Q: What does HSE give for interstitial H next to interstitial N in monoclinic HfO2 [P21/c] (net spin 0 μB at charge 0 and 1 μB at charge -1) (remark: one charge is never the lowest (negative U); the host also self-traps holes; such barriers missed their lab check, and real ones can be far lower)?
A: The classical h⁺ capture barrier (CCD curve crossing, q_initial = -1) is 0.20 eV.